Computed values

GFN1-xTB (tight binding) gives B₂PN (Cm, #8) a bulk modulus of 240 GPa.
PET-OMAD-S (machine-learned potential) gives NbYSi₄ (Amm2, #38) a bulk modulus of 118 GPa.